First-principles data

Compound	Symmetry	Case	Theory	Remark	Result
polar orthorhombic (Pca21) HfO2 with uncompensated vacancies on 6.25% of the O sites	-	stress-free, Hf32O60 cell, uniform polarization reversal through the tetragonal structure	DFT-r2SCAN	not checked against measurements	transition-state energy for polarization switching, relative to the initial polar state 73.0 meV per formula unit; E_reversed − E_initial (dopants fixed in place) 0.1 meV per formula unit; half the switched polarization along c 54.4 μC/cm2
monoclinic hafnium(IV) oxide	P21/c, no. 14	oxygen vacancy adjacent to tin replacing hafnium, 3-coordinate O site, mean O–Hf bond length 2.08 Å, spin-only moments 0 μB (charge +2) and 1 μB (charge +1), charge +1 in a higher-lying local minimum	DFT-r2SCAN	one charge is never the lowest (negative U); such values missed their lab check	Franck–Condon relaxation energy in charge state +2 after a vertical transition from charge state +1 1.50 eV; S_HR in charge state +2, from the geometry of charge state +1 49; effective harmonic phonon energy of the q = +2 potential energy curve in the +2/+1 configuration coordinate diagram 27 meV; Franck–Condon relaxation energy in charge state +1 after a vertical transition from charge state +2 1.42 eV; S_HR in charge state +1, from the geometry of charge state +2 46; effective harmonic phonon energy of the q = +1 potential energy curve in the +2/+1 configuration coordinate diagram 27 meV